Calculated properties

crystal; symmetry; functional; result
Ag3Sr2; Cmcm, no. 63; r2SCAN; bulk modulus 35 GPa
O5SbV; Cc, no. 9; DD-r2SCANH with spin-orbit coupling; calculated band gap 4.49 eV